{"formula": "Li₂S", "sg": "Pnma, no. 62", "xc": "PBE", "calculated minimum direct energy gap [eV]": 4.07}